Computed values

[LAK on r2SCAN geometries] amorphous gallium zinc oxide with an atomic Ga:Zn ratio of 1:2, Zn atom (bonded to 4 O; 3.39 Å from the defect) at an O vacancy holding one H (charge +1; as H on metal; the missing O was bonded to 2 Ga and 1 Zn; nearest metals Ga at 1.7 Å, Zn at 2.9 Å, Ga at 3.0 Å, Zn at 3.4 Å and Zn at 3.4 Å) (remark: such values missed their lab check; a learned potential made the glass): ⁶⁷Zn C_Q = -40.2 MHz
[r2SCAN meta-GGA] In-Ga-Zn oxide (amorphous, 2:1:3 metal atomic ratio), Zn atom (bonded to 4 O at 1.92 to 2.13 Å) (the lower in coupling of 2 such), defect-free, quenched sample 2 (remark: such values missed their lab check; a learned potential made the glass; the sign means little, as η is near 1): ⁶⁷Zn C_Q = -25.5 MHz, EFG tensor asymmetry = 0.94
[LAK on r2SCAN geometries] a-InGaZnO4 at a low density of 5.24 g/cm³, Zn atom (bonded to 5 O at 1.97 to 2.27 Å), defect-free, quenched sample 2 (remark: such values missed their lab check; a learned potential made the glass): ⁶⁷Zn C_Q = 35.5 MHz
[LAK on r2SCAN geometries] amorphous indium zinc oxide with an atomic In:Zn ratio of 1:3, Zn atom (bonded to 4 O; to 5 O without the defect; 2.69 Å from the defect) at interstitial H (charge -1; as a hydroxyl; nearest metals Zn at 2.2 Å, Zn at 2.3 Å, In at 2.5 Å, In at 2.6 Å and In at 2.6 Å) (remark: such values missed their lab check; a learned potential made the glass; it may ionize in a larger cell; metals trap two of the electrons, and in HSE06 such forms are almost never as stable as charge +1; includes a lasting rearrangement of the glass): ⁶⁷Zn C_Q = -10.2 MHz
[r2SCAN meta-GGA] In-Ga-Zn oxide (amorphous, 1:1:2 metal atomic ratio), Zn atom (bonded to 4 O; 3.46 Å from the defect) at an O vacancy (charge 0; the missing O was bonded to 1 In, 1 Ga and 2 Zn; nearest metals Ga at 1.7 Å, Zn at 1.7 Å, In at 1.8 Å, Zn at 2.3 Å and In at 3.4 Å) (remark: such values missed their lab check; a learned potential made the glass): ⁶⁷Zn C_Q = 29.6 MHz, EFG tensor asymmetry = 0.29
[HSE06 on r2SCAN geometries] amorphous In-Zn oxide (In:Zn = 1:5), Zn atom (bonded to 4 O; 3.99 Å from the defect) (the lower in coupling of 2 such) at interstitial H (charge -1; as H on metal; nearest metals Zn at 1.6 Å, Zn at 1.7 Å, Zn at 2.7 Å, Zn at 2.7 Å and Zn at 2.8 Å) (remark: such values missed their lab check; a learned potential made the glass; usually not the lowest form at this charge): ⁶⁷Zn C_Q = 20.5 MHz
[r2SCAN with semicore states] amorphous indium zinc oxide with an atomic In:Zn ratio of 1:1, Zn atom (bonded to 4 O at 1.92 to 2.09 Å), defect-free, quenched sample 4 (remark: such values missed their lab check; a learned potential made the glass): ⁶⁷Zn C_Q = -23.7 MHz
[LAK on r2SCAN geometries] In-Ga-Zn oxide (amorphous, 5:1:3 metal atomic ratio), Zn atom (bonded to 4 O; 3.85 Å from the defect) at an O vacancy (charge 0; the missing O was bonded to 3 In and 1 Ga; nearest metals In at 2.0 Å, In at 2.1 Å, In at 2.3 Å, Ga at 2.6 Å and In at 3.5 Å) (remark: such values missed their lab check; a learned potential made the glass; it may ionize in a larger cell; the sign means little, as η is near 1): ⁶⁷Zn C_Q = 12.6 MHz